Computed values

At the PBEsol + Boltzmann transport level, ZrCo2Si2 [I4/mmm] (remark: the same calculation in r2SCAN missed its lab check) shows an EMFP at 295 K, ∥ a (ρλ product / phonon-limited resistivity) of 9.30 nm, a c-axis electron mean free path at 295 K, ρλ/ρ_ph of 11.3 nm, a current-weighted average electronic mean free path in the a direction at 295 K of 10.6 nm and a λ_e along c (current-weighted, T = 295 K) of 11.7 nm. According to r2SCAN+rVV10, the reaction C4H10N* → C4H8 + NH2* at a full inhibitor layer of butylamine (bound by BuNH2 → C4H10N* + ½ H2; 5.9 per nm²) on pristine Mo(110) (1.54 nm² of surface per supercell) (remark: this method missed its lab check on layers' densities and losses; a lower path may exist) has an activation energy E_a of 1.61 eV. According to ωB97M-V//ωB97X-D3(BJ), the gas-phase dissociation n-C3F7OCH3⁻ (in loosely held pieces) → n-C3F7⁻ + OCH3 (parent molecule: heptafluoropropyl methyl ether) (remark: not checked against measurements) has an energy change on dissociation at 0 K of 2.95 eV. According to transition-state theory on ωB97M-V//r2SCAN+rVV10, the reaction O-[C8H11O2Si]* + HfCp(NMe2)3 → O-Hf(C5H5)(NMe2)2* + [C8H11O2Si]NMe2 (HfCp(NMe2)3 = (cyclopentadienyl)tris(dimethylamido)hafnium) at a full inhibitor layer of trimethoxy(phenyl)silane (bound by SiPh(OMe)3 + H* → SiC8H11O2* + CH4O; 2.1 per nm²), less one molecule per cell, on amorphous SiO2 film surface with an areal OH density of 4.1/nm² (1.45 nm² periodic slab, gas held at 10 Pa) (remark: not checked against measurements; an unconfirmed saddle; one patch of a glass that a learned potential made; the reference layer relaxed to a lower form; the slab has a lower form; with estimated vibrations) has a log10 of net reaction events per site per second at 150 °C, disregarding competing reactions of -9.2, a log10 of net reaction events per site per second at 250 °C, disregarding competing reactions of -8.0 and a log10 of net reaction events per site per second at 350 °C, disregarding competing reactions of -7.3. According to r2SCAN + T-matrix and Boltzmann transport, Si-site Be (Be_{Si}) in β-Si3N4 ([defect] = 1×10²⁰ cm⁻³, q = -2, ignoring scattering from mobile carriers) (remark: this method missed its lab check on dopants that give free carriers; the defect's scattering is probably a little low; the change in the bonds probably reaches beyond the atoms calculated; this method makes the pure crystal's conductivity far too high) has an avg. phonon-defect scattering rate (ΔIFC only, f = 2 THz) of 0.097 ns⁻¹, an avg. phonon-defect scattering rate (ΔIFC only, f = 3 THz) of 1.2 ns⁻¹, an avg. phonon-defect scattering rate (ΔIFC only, f = 4 THz) of 1.9 ns⁻¹, an avg. phonon-defect scattering rate (ΔIFC only, f = 6 THz) of 26 ns⁻¹, an avg. phonon-defect scattering rate (ΔIFC only, f = 8 THz) of 66 ns⁻¹ and an avg. phonon-defect scattering rate (ΔIFC only, f = 12 THz) of 120 ns⁻¹. At the PBEsol level, ZrO2:Sr (3.12 cat%) in the monoclinic P21/c phase with compensating V_O on 1.56% of sites (film constrained in plane to the (001) net of the polar phase, biaxially strained by +2%, own lowest-energy orientation, alloy modeled by one Zr31SrO63 SQS) (remark: not checked against measurements) shows an energy difference from the polar Pca2_1 film, E − E_film(Pca2_1) of -68.1 meV per formula unit. At the PBEsol ΔSCF on r2SCAN+rVV10 geometries level, a C atom (in CH3; bonded to 3 H, and to Ir of the surface) of the adsorbed product of the step SiMe3* → SiMe2* + Me* (earlier: SiMe3(NMe2) dissociates at its bond to NMe2) on bare Ir(111) surface (coverage 0.98 × 10¹⁴ cm⁻²) (remark: not checked against measurements; the product may have lower forms) shows a C 1s core-electron binding energy shift (ΔCEBE) from C with 3 H and one Si as bonded neighbours in an isolated DMATMS molecule, adsorbate-free work function added of -1.16 eV. According to DD-RSH-CAM, In-site Ru (Ru_{In}) in cubic InP [F-43m] has a FWHM at room temperature of the luminescence from hole capture by a centre of charge 0 of 0.27 eV. At the rev-vdW-DF2//r2SCAN+rVV10 level, the reaction O-H* + O-SiHCl2* → (O)2SiHCl* + HCl (later ligand exchange; following O-H* + SiHCl3 → O-SiHCl2* + HCl; the grafted Si is bonded to one O of the surface) on OH-covered a-InGaZnO4 with 6.9 OH nm⁻² (slab model with a 1.16 nm² lateral cell) (remark: r2SCAN+rVV10 missed its lab check on barriers; may be largely strain; one patch of a glass that a learned potential made; the saddle covers only part of the step) shows a barrier height of 0.63 eV and a backward barrier from the adsorbed products of 0.83 eV. At the B2GP-PLYP-D3(BJ)//ωB97X-D3(BJ) level, the gas-phase dissociative ionization e⁻ + RuCpH(CO)2 → RuCpH(CO)⁺ + CO + 2 e⁻ (remark: not checked against measurements) shows a reaction threshold energy from thermochemistry at 0 K of 10.03 eV. According to r2SCAN+rVV10, one H2 molecule in SiO2 (amorphous, Si:OH = 6:1, model formula Si36O75H6) (bottleneck geometry for a single cell: centre to nearest atom of the empty glass 2.43 Å, ring composition 12 Si and 12 O, shortest guest–glass separation H···O 2.40 Å) (remark: not checked against measurements; the glass is a bond-switching model) has a permeation energy barrier ΔE_perm (top of the easiest pathway through the glass, with the free gas as zero) of 0.06 eV, an energy barrier for diffusion along the easiest path through the glass (highest point minus lowest-energy site) of 0.19 eV and a change in the permeation barrier due to zero-point motion of 0.09 eV. According to harmonic transition-state theory on optB88-vdW//rev-vdW-DF2, splitting of Rh(CO)2* into co-products Rh(CO)* and CO* on the (111) face of rhodium (remark: the same calculation in rev-vdW-DF2 missed its lab check on barriers) has a log10 of the forward rate coefficient in s⁻¹ at 200 °C of 10.6, a log10 of the forward rate coefficient in s⁻¹ at 300 °C of 11.0, a log10 of the forward rate coefficient in s⁻¹ at 400 °C of 11.4 and a log10 of the reverse rate constant in s⁻¹ at 300 °C, per site at unit coverages of 11.6.